First-principles data

monoclinic gallium oxide, Li_Ga-S_O associate, charge -1, spin 1/2, on the Ga site with 4 O at a mean 1.84 Å and the O site with 3 Ga at a mean 1.91 Å, about Cs symmetry, nucleus: Li with 3 O at 1.82 to 1.83 Å and 1 S at 2.37 Å, part of the defect, 2.37 Å from the atom with the most spin
functional: DD-PBE0 on HSE06 geometries
remark: this charge is never the stable one
contact hyperfine coupling to the lithium-7 nucleus: -2.08 MHz
⁷Li dipolar hyperfine coupling T (A∥ = a_iso + 2T): 1.71 MHz
⁷Li quadrupolar coupling constant C_Q: -0.38 MHz
Voronoi spin population of the atom: 0.010 electrons